DFT results

## orthorhombic ZrAl5 (space group Cmmm, #65)
r2SCAN results
distance between nearest aluminum atoms: 2.83 Å
distance between the nearest zirconium and aluminum atoms: 2.83 Å

## orthorhombic ordered Ag2In0.5Ga0.5 (space group Cmcm, #63)
r2SCAN results
unsigned quadrupole coupling constant (QCC) of Ga: 8.91 MHz
maximum gallium nuclear quadrupole resonance (NQR) frequency: 4.56 MHz

## monoclinic Ni3PdTe8 (space group C2/m, #12)
r²SCAN+rVV10 results
distance between the nearest nickel and tellurium atoms: 2.56 Å
distance between the nearest palladium and tellurium atoms: 2.67 Å

## trigonal HfNb3Ga2C2 (space group P3m1, #156)
r2SCAN results
Drude plasma energy ħΩ_p: 3.49 eV
RMS Fermi velocity: 4.45 ×10⁵ m/s
ρλ: 19.4 ×10⁻¹⁶ Ω m²
minimum plasma energy ħω_p: 2.66 eV
plasma frequency along the direction where it is highest: 3.84 eV
resistivity × MFP along the best axis: 16.8 ×10⁻¹⁶ Ω m²